Within HSE06, CaPdIn4 (space group Cmcm) (r2SCAN structure, axes a < c < b) is found to have a specific Sharvin conductance, (111) plane of 0.502 ×10¹⁵ S/m².

An O atom (bonded to 3 Ga; 2.92 Å from the defect) at interstitial H (charge -1; as a hydroxyl; nearest metals Ga at 2.5 Å, Ga at 2.5 Å, Ga at 2.6 Å, Ga at 2.7 Å and Ga at 2.7 Å) in a-Ga₂O₃ was studied in r2SCAN (remark: such values missed their lab check; a learned potential made the glass; metals trap two of the electrons, and in HSE06 such forms are almost never as stable as charge +1; includes a lasting rearrangement of the glass), where its C_Q (e²qQ/h) of ¹⁷O equals 5.60 MHz and its quadrupole asymmetry parameter η equals 0.21.

cyclo[CH₂CH₂CH₂CH₂CH]* to cyclo[CH₂CH₂CH₂CHCH]* + H* over Si-terminated C54-TiSi₂(111) was studied in r2SCAN+rVV10//rev-vdW-DF2 (remark: not checked against measurements), where its reaction energy with each species adsorbed separately equals 0.41 eV.

An ordered monolayer of the thiol C18H38S (R-SH → RS* + ½ H2, R = octadecyl) on clean Ir(111) (surface density 3.93 molecules per nm², 1 in each cell) was studied in optB88-vdW on rev-vdW-DF2 geometries (remark: this kind of calculation missed its lab check; such changes were mostly too negative; noisy by about 0.05 eV), where its ΔΦ equals -1.95 eV.

Cr at an interstitial site in rhombohedral MoS₂ (chemical potentials referenced to the elemental phases) was studied in rev-vdW-DF2 with HSE06 band edges (remark: a lower state may be missing; not checked against measurements), where its formation energy for EF in the middle of the band gap equals 1.45 eV and its most stable charge state with the Fermi level at midgap equals 1 e.

interstitial O in amorphous In-Zn oxide (In:Zn = 5:1) (at a site where it rests at charge 0 as a peroxide ion, with O bonded to In at 2.24 Å, In at 2.26 Å, In at 2.48 Å, and O bonded to Zn at 1.99 Å, In at 2.16 Å, In at 2.47 Å) was studied in HSE06 (remark: a learned potential made the glass; not checked against measurements, and a related check on crystals missed; one site in one model), where its (0/2-) level relative to the valence band maximum equals 1.33 eV.

Within r2SCAN-D4//PBE0-D3(BJ), the gas-phase reaction SiMe3(iBu) → SiMe3 + iBu is found to have a bond dissociation enthalpy at 298 K of 335.8 kJ mol⁻¹.

Within ωB97M-V//ωB97X-D3(BJ), gaseous AlMe2(OH2) (name: aquadimethylaluminium) (remark: not checked against measurements) is found to have a vertical ionization potential of 5.91 eV, an adiabatic ionization energy (AIE) of 4.79 eV, a vertical electron affinity EA_v of 0.28 eV, an adiabatic electron affinity (AEA) with the anion as a loose complex of fragments of 0.87 eV and a VDE of the anion (dissociated into weakly bound fragments) of 1.62 eV.